Computed values

With r2SCAN+rVV10, we obtain for Ta2N2Se [P-3m1] a calculated density of 11.29 g/cm3, an E_coh of 6.82 eV/atom and a total DOS at the Fermi energy of 0.33 per eV per atom.

Calculations on SnNbS2 [P63/mmc] with r2SCAN yield a calculated density of 5.41 g/cm3, an energy above the convex hull of competing phases of 0 meV/atom, an E_coh of 4.89 eV/atom and a total DOS at the Fermi energy of 0.28 per eV per atom. Measurements on it find a density of 5.51 g/cm³ (X-ray density, X-ray powder diffraction).